Simulation summary

Q: What does r²SCAN+rVV10 give for tetragonal SnGe₄ (space group No. 88)?
A: The elastic shear modulus is 46 GPa and the Young's modulus is 112 GPa.

Task: estimate the r²SCAN+rVV10 result for orthorhombic Sr₁₁InSb₉ (space group No. 45).
Answer: calculated density 5.04 g/cm^3, formation energy with respect to competing phases -29 meV/atom and cohesive energy 3.57 eV per atom
In the lab, Sr11InSb9 (Iba2) shows a density of 5.086 g/cm³ (orthorhombic, 120 K, X-ray density).